First-principles data

Within r²SCAN on HSE06 geometries, Mg on B's site next to a vacancy of N in h-BN (P63/mmc) (at the measured lattice, charge +1, spin 1/2, about Cs symmetry, nucleus: N with 3 B at 1.44 to 1.45 Å, 2.45 Å from the atom with the most spin, mean of 2 alike) (remark: in a test radical the isotropic part was over 25% off the all-electron value) is found to have a ¹⁴N isotropic hyperfine coupling constant of 5.83 MHz and a ¹⁴N anisotropic hyperfine constant b (A∥ = a + 2b) of 1.85 MHz. Within HSE06, C replacing N neighboring O replacing N in 2H-AlN (charge -1, spin 1/2, about Cs symmetry, nucleus: N with 4 Al at 1.87 to 1.90 Å, 1.9 Å from the atom with the most spin, mean of 2 alike) (remark: this charge is never the stable one) is found to have a ¹⁴N isotropic hyperfine coupling constant of 30.0 MHz, a ¹⁴N anisotropic hyperfine constant b (A∥ = a + 2b) of 1.92 MHz, a Voronoi atomic spin population ρ of 0.052 electrons, a N_s↑ − N_s↓ in the atom's PAW sphere of 0.010 electrons and a PAW-sphere p spin population of the atom of 0.023 electrons. Within HSE06, Mo replacing Ga in wurtzite GaN (charge +1, spin 1, about C3v symmetry, nucleus: N with 4 Ga at 1.93 to 1.96 Å, 4.49 Å from the atom with the most spin, mean of 6 alike) is found to have a ¹⁴N isotropic hyperfine coupling constant of 0.47 MHz, a ¹⁴N anisotropic hyperfine constant b (A∥ = a + 2b) of 0.10 MHz, a quadrupolar coupling constant C_Q for nitrogen-14 of -0.08 MHz, a Voronoi atomic spin population ρ of 0.003 electrons and a PAW-sphere p spin population of the atom of 0.001 electrons.